Calculated properties

Compound & System & Theory & Remark & Shortest edge length of the pseudo-cubic unit cell [Å] & Length of the middle pseudocubic axis [Å] & Longest pseudocubic lattice constant [Å] \\
\hline
Al-substituted Pbca HfO$_{2}$ (antipolar orthorhombic), Al/(all cations) = 12.5%, compensating O vacancy site fraction = 3.12% & epitaxial constraint: polar phase (111), biaxial strain +2%, orientation of lowest energy for this phase, 1 SQS, Hf$_{28}$Al$_{4}$O$_{62}$ & DFT-PBEsol & not checked against measurements & 4.996 & 5.081 & 5.219 \\